{"formula": "K1 Na1 Nb1 O6 Ta1", "sg": "Pmmm", "xc": "r²SCAN", "remark": "doubtful: the cell and its end members may not have kept one structure", "mixing energy relative to K2TaNbO6 and Na2TaNbO6 in the P4/mmm structure [meV/atom]": 1.247}